Simulation summary

We ran PBEsol on YCu2Ga2 in I4/mmm and found that its calculated density is 7.151 g cm⁻³, its mean NN distance is 2.530 Å, its a is 4.007 Å, its length of lattice vector c is 10.28 Å and its average Cu-site bond length (5 nearest neighbors) is 2.423 Å.
When ordered ZnS0.5Se0.5 in Pmn21, No. 31 is calculated with r²SCAN, the calculated density is 4.759 g cm⁻³, the mean NN distance is 2.361 Å, the a is 3.908 Å, the b is 7.825 Å, the length of lattice vector c is 5.518 Å and the average Zn-site bond length (4 nearest neighbors) is 2.394 Å.